crystal, method, remark, result, experiment
"film of I4/m Nb₅Se₄(110) on Fm3̄m ZrO₂(111), coincidence cell 3", r2SCAN+rVV10 with HSE06 band edges, this method failed a lab check: a barrier's change between two metals on one substrate, φ_Bn 0.761 eV; φ_Bp 4.23 eV, -
W(110) on LiCl(001) (rock salt structure), r2SCAN+rVV10 with HSE06 band edges, -, φ_Bn 3.60 eV, -
Hf/GaP(100) contact, r2SCAN with HSE06 band edges, this method failed a lab check: a barrier's change between two contacts on one III–V crystal; this method failed a lab check: a barrier's change between two nitrides or other such compounds on Si or Ge, φ_Bn 1.17 eV; φ_Bp 1.06 eV, -
Be on GaAs(001), r2SCAN with HSE06 band edges, this method failed a lab check: a barrier's change between two contacts on one III–V crystal; this method failed a lab check: a barrier's change between two nitrides or other such compounds on Si or Ge, φ_Bn 0.529 eV; φ_Bp 0.696 eV, Be on GaAs: Schottky barrier for electrons = 0.82 eV (n-type)
a-B₂Si₂O₇/4H-SiC heterojunction, r2SCAN with hybrid band edges, a learned potential made the glass; this method failed a lab check: barrier for electrons, conduction band offset (B₂Si₂O₇ minus 4H-SiC) 3.81 eV, -
ErSi on CdS(10-10), r2SCAN with HSE06 band edges, this method failed a lab check: a barrier's change between two contacts on one III–V crystal; this method failed a lab check: a barrier's change between two nitrides or other such compounds on Si or Ge; 4f levels left out, φ_Bn 0.179 eV; φ_Bp 1.98 eV, -
P63/mmc RhTe(10-11) on Pnma SrZnO2(001), r2SCAN+rVV10 with HSE06 band edges, this method failed a lab check: a barrier's change between two metals on one substrate, φ_Bn 1.03 eV; φ_Bp 2.82 eV, -
1L ZrS₂/Pt(111) interface, r2SCAN+rVV10 with HSE06 band edges, "this method failed a lab check: a barrier's change between two contacts, against spectra", φ_Bn 0.758 eV; φ_Bp 1.23 eV, -
film of Pm3̄m NiAl(110) on Fm3̄m CaO(100), r2SCAN+rVV10 with HSE06 band edges, this method failed a lab check: a barrier's change between two metals on one substrate, φ_Bn 2.43 eV; φ_Bp 2.88 eV, -
film of Im3̄m Nb(110) on P4₂/mnm SnO₂(100), r2SCAN+rVV10 with HSE06 band edges, this method failed a lab check: a barrier's change between two metals on one substrate, φ_Bn -0.499 eV; φ_Bp 3.35 eV, -
Pt₂Ge/GaAs(110) contact, r2SCAN with HSE06 band edges, this method failed a lab check: a barrier's change between two contacts on one III–V crystal; this method failed a lab check: a barrier's change between two nitrides or other such compounds on Si or Ge, φ_Bn 0.692 eV; φ_Bp 0.533 eV, -
Sb(0001)/ThO₂(110) (fluorite type) interface, r2SCAN+rVV10 with HSE06 band edges, -, φ_Bn 4.78 eV, -
film of Fm3̄m Co₂MnSi(110) on Fm3̄m NaCl(110), r2SCAN+rVV10 with HSE06 band edges, this method failed a lab check: a barrier's change between two metals on one substrate, φ_Bn 2.17 eV; φ_Bp 4.52 eV, -
Pt/InAlP₂(110) contact, r2SCAN with HSE06 band edges, this method failed a lab check: a barrier's change between two contacts on one III–V crystal; this method failed a lab check: a barrier's change between two nitrides or other such compounds on Si or Ge, φ_Bn 1.20 eV; φ_Bp 1.03 eV, -
Pm-3m YPd3(100) on R3m InSe(0001), r2SCAN+rVV10 with HSE06 band edges, this method failed a lab check: a barrier's change between two metals on one substrate, φ_Bn 0.495 eV; φ_Bp 0.629 eV, -
Pd(001)/Sr₂TiO₄(001) (K2NiF4 type) interface, r2SCAN+rVV10 with HSE06 band edges, -, φ_Bn 1.29 eV, -